Simulation summary

## ZrRuNiIn (F-43m), scandium-for-zirconium substitution, 1 in 8
r²SCAN+SOC results
substitution energy: -0.12 eV

## MnCu14Zn (Amm2)
DFT-r2SCAN results
lattice constant a: 8.308 Å
lattice constant b: 5.143 Å
lattice constant c: 8.834 Å

## Sc3SeS2 (Immm), (100) surface, 5.5 Å film
DFT-PBEsol results
work function: 3.00 eV

## Ni2Ag2In5Bi(11-20) surface (P3m1), 4.5 Å film
r²SCAN+rVV10 results
remark: doubtful: it includes the strain energy of another functional's geometry
surface energy: 0.73 J/m2

## L12 NbRu3, gold-for-ruthenium substitution, 1 in 24
optB86b-vdW results
density of states within about 0.4 eV of the Fermi level: 1.050 states/eV per atom

## PdCu6Zn (P-6m2), silver-for-zinc substitution, 1 in 6
DFT-HSE06 results
density of states within about 0.4 eV of the Fermi level: 0.238 states/eV per atom

## Hf2RuGe2 (P4/mbm)
SevenNet-0 (machine-learned potential) results
lowest optical phonon at the zone centre (negative if imaginary): 13.19 cm⁻¹

## Ba3Sn2 (P43212)
DFT-r2SCAN results
lattice constant a: 6.667 Å
lattice constant c: 18.06 Å
density: 5.375 g/cm³
mean distance to the nearest neighbour: 3.336 Å
shortest distance between two atoms: 2.975 Å